Calculated properties

According to ωB97M-V//ωB97X-D3(BJ), the gas-phase dissociation LaMe2(OH)⁻ → LaMe(OH)⁻ + CH3 (remark: not checked against measurements) has a dissociation energy at 0 K of 2.51 eV.